formula	space group	case	method	remark	result
Co₃NiS₈	No. 12	-	DFT-r2SCAN	doubtful: it includes the strain energy of another functional's geometry	E_form -0.38 eV per atom
Sc2NiAg	P4/mmm	-	DFT-PBEsol	-	E_form -0.40 eV per atom
(100)-oriented SrAu₂SnS₄ surface	No. 23	film thickness 9.7 Å	vdW-DF2	-	E_vac − E_CBM 4.54 eV
Sc₆Cu₂O	No. 14	neutral V(O), 36-atom simulation cell, with respect to the elemental phases	MACE-MPA-0 (machine-learned potential)	doubtful	defect formation energy 6.62 eV
CaTiGeO₅	No. 15	Ga(Ge), 1/4 substitution	DFT-r2SCAN	-	total spin moment per cell 1 Bohr magnetons; max. atomic spin moment ms 0.284 Bohr magnetons
Nb₅Ni	No. 65	-	PET-OMat-S (machine-learned potential)	-	E_form -0.02 eV per atom
TaNb2C2	R-3m	(11-20) surface, 6.3 Å film	HSEsol+SOC	-	mean density of states in a window of roughly ±0.2 eV centred on EF 0.468 states/eV per atom
SiO2	C2/m	Ag substituting for Si (site 2 of 3), 1 in 12	MACE-MPA-0 (machine-learned potential)	-	energy of substitution 10.91 eV
Ti₂FeIr	No. 123	neutral V(Fe), 32-atom simulation cell, with respect to the elemental phases	PET-OMat-S (machine-learned potential)	-	defect formation energy 1.04 eV
Co₄W₂Si₃Ge	No. 38	-	DFT-r2SCAN	-	mean density of states in a window of roughly ±0.4 eV centred on EF 0.659 states/eV per atom; GH 80.99 GPa; modulus of elasticity (Hill average) 217.6 GPa; enthalpy of mixing ΔH_mix from the I4/mmm end members Co₂WSi₂ and Co₂WGe₂ 0.801 meV atom⁻¹; Poisson's ratio (Hill) 0.343; polycrystalline longitudinal sound velocity 5.776 km s⁻¹
LaCoPoO₆	No. 149	-	DFT-PBEsol	-	min. optical phonon freq. at Γ (imag. as negative) 111.4 cm-1
Mn₅Fe	-	(010)-cut slab, ≈11 Å thick, Mn → Cr substitution at the outermost Mn sites	DFT-PBEsol	doubtful	vacuum work function 5.06 eV